DFT results

We ran r2SCAN shifted to the HSE06 gap on Li3USn2S6 in #12 and found that its refractive index at 589 nm nearly normal to the ab plane is 2.78, its refractive index for 589 nm light polarised parallel to the b-axis is 3.31 and its refractive index at 589 nm for light polarized at 3° to a is 3.40.
We ran r2SCAN+rVV10 shifted to the HSE06 gap on HgAuF5 in #2 and found that its refractive index (589 nm, 55° from c) is 1.71, its refractive index (589 nm, 39° from c) is 1.89 and its refractive index at 589 nm for light polarized at 31° to a is 2.04.
When K3LaSm2S6 in #12 is calculated with r2SCAN+rVV10 shifted to the HSE06 gap, the n(589 nm, E ⊥ ab) is 2.17, the real part of the refractive index for E ∥ a at 589 nm is 2.31 and the refractive index for 589 nm light polarised parallel to the b-axis is 2.31.
When Ba3Te4O11 in #2 is calculated with r2SCAN shifted to the HSE06 gap, the refractive index (589 nm, 42° from c) is 1.92, the RI at 589 nm (vibration direction 37° from b) is 1.99 and the refractive index at 589 nm for light polarized at 48° to a is 2.04.
We ran r2SCAN+rVV10 shifted to the HSE06 gap on Ag3PaCl8 in C222 and found that its real part of the refractive index for E ∥ a at 589 nm is 2.02, its refractive index for 589 nm light polarised parallel to the b-axis is 1.98 and its index of refraction along c at a wavelength of 589 nm is 2.01.
We ran r2SCAN+rVV10 shifted to the HSE06 gap on Ga2TeSeS in #9 and found that its refractive index at 589 nm for light polarized at 3° to a is 2.88, its refractive index for 589 nm light polarised parallel to the b-axis is 2.94 and its refractive index at 589 nm nearly normal to the ab plane is 2.95.
When Rb2(N3)I in #127 is calculated with r2SCAN+rVV10 shifted to the HSE06 gap, the n(E ⊥ c) at 589 nm is 1.88 and the index of refraction along c at a wavelength of 589 nm is 1.67.
We ran r2SCAN shifted to the HSE06 gap on lanthanum dioxymonocyanamide (La2O2(CN2)) in #164 and found that its n(E ⊥ c) at 589 nm is 1.90 and its index of refraction along c at a wavelength of 589 nm is 2.23.